Calculations on TaVRh₂ in P4/mmm with r2SCAN + SOC yield a magnetic anisotropy constant of 0.28 MJ/m³ and a magnetic anisotropy energy of 0.10 meV per magnetic atom.

With r2SCAN + SOC, we obtain for Ta₆MnFe₅ in Immm a magnetic anisotropy constant of 0.76 MJ/m³, a magnetic anisotropy energy of 0.16 meV per magnetic atom and a magnetic anisotropy field of 5.7 T.

Calculations on NbCoNi₂ in Amm2 with r2SCAN + SOC yield a magnetic anisotropy constant of 0.054 MJ/m³ and a magnetic anisotropy energy of 0.016 meV per magnetic atom.

Calculations on MnCuAs in Pnma with r2SCAN + SOC yield a magnetic anisotropy constant of 0.074 MJ/m³ and a magnetic anisotropy energy of 0.021 meV per magnetic atom.

Calculations on ScCo₅Al₄ in P4/mmm with r2SCAN + SOC yield a magnetic anisotropy constant of 0.19 MJ/m³ and a magnetic anisotropy energy of 0.030 meV per magnetic atom.

With r2SCAN + SOC, we obtain for Fe₅GaP in P4/mmm a magnetic anisotropy constant of 0.37 MJ/m³ and a magnetic anisotropy energy of 0.040 meV per magnetic atom.

Calculations on Fe2NiPt8 in C2/m with r2SCAN + SOC yield a magnetic anisotropy constant of 0.77 MJ/m³, a magnetic anisotropy energy of 0.25 meV per magnetic atom, a magnetic anisotropy field of 2.6 T, a magnetic hardness parameter of 1.30 and a bound on the energy product of 113 kJ/m³.

With r2SCAN + SOC, we obtain for AlTi₂Te₄ in C2/m a magnetic anisotropy constant of 0.087 MJ/m³ and a magnetic anisotropy energy of 0.048 meV per magnetic atom.

Calculations on BiCmO2Cl2 in P4mm with r2SCAN + SOC yield a magnetic anisotropy constant of 0.79 MJ/m³ and a magnetic anisotropy energy of 0.54 meV per magnetic atom.

With r2SCAN + SOC, we obtain for Hf2FeIr in P4/mmm a magnetic anisotropy constant of 0.078 MJ/m³ and a magnetic anisotropy energy of 0.032 meV per magnetic atom.

With r2SCAN + SOC, we obtain for FeNi₅ in Cmmm a magnetic anisotropy constant of 0.16 MJ/m³ and a magnetic anisotropy field of 0.33 T.

With r2SCAN + SOC, we obtain for VFeZn in I4mm a magnetic anisotropy constant of 0.24 MJ/m³ and a magnetic anisotropy energy of 0.029 meV per magnetic atom.